[PBE+D3] kesterite-type Cu2ZnGeSe4: ΔE_f = -0.31 eV/atom
[revTPSS] NdVO4 [I41/amd] (remark: 4f levels left out): computed smallest direct band-gap energy E_g,dir = 3.09 eV [expt.: optical gap 3.72 eV (zircon, single crystal, 298 K, UV-vis absorption)]